| crystal | symmetry | system | method | remark | result |
|---|---|---|---|---|---|
| AgBiO2 | C2/m | +2.4% uniaxial strain along [001] | r2SCAN+D3(BJ) | - | calculated energy gap 1.59 eV |
| BaSr₂Zr₃O₉ | P-3m1 | - | mBJ | - | calculated lowest direct bandgap 4.441 eV |
| ordered PbHf₀.₅Ti₀.₅O₃ | I4mm | - | DFT-r2SCAN | doubtful | electron effective mass m* 0.98 m_0 |
| ordered SnS₁.₂₅Te₀.₂₅Se₀.₅ | Cm | - | PET-OMat-S (machine-learned potential) | - | ΔH_f -0.33 eV atom⁻¹ |